{"formula": "diamond-cubic germanium", "case": "nitrogen on a lattice site adjacent to silicon on a lattice site, at the measured lattice, charge +1, atom: N with 1 Si at 1.91 Å and 3 Ge at 2.18 Å, part of the defect", "xc": "DFT-r2SCAN", "Bader charge of N (ground state) [e]": -1.56}
{"formula": "α-cristobalite SiO2(101) with 4.9 single silanols per nm²", "case": "band of the Si-O stretch of OH bonded to Si (mixed with the bend of OH bonded to Si; motion of the slab's own bonds; the lower in wavenumber of 2 such; 3 modes per cell) at the reacting site before the step O-HfCl3* + glycol → O-HfCl2(OCH2CH2OH)* + HCl (earlier: HfCl4 binds at O-H and loses Cl as HCl), 1.6 nm² cell", "xc": "r²SCAN+rVV10", "remark": "not checked against measurements", "infrared intensity (per cell, field normal to the surface) [km/mol]": 210}
{"formula": "diamond cubic elemental silicon", "case": "gold on a lattice site adjacent to an interstitial lithium atom, charge +1, spin 3/2, about C3v symmetry, nucleus: Li with 9 Si at 2.45 to 2.77 Å and 1 Au at 2.47 Å, part of the defect, 2.47 Å from the atom with the most spin", "xc": "DFT-HSE06", "remark": "the ground state is unsure", "principal ⁷Li hyperfine value (smallest in size) [MHz]": 4.38, "principal ⁷Li hyperfine value (middle in size) [MHz]": 4.38, "principal ⁷Li hyperfine value (largest in size) [MHz]": 5.92}
{"formula": "wurtzite InN", "sg": "P63mc", "case": "interstitial Pd", "xc": "DD-RSH-CAM", "remark": "an unsure finite-size correction; a lower state may be missing; less sure for a partly filled d or f shell; this method missed its lab check", "transition level above valence band (+2/+1) [eV]": 0.55, "transition level below conduction band (+2/+1) [eV]": 0.13}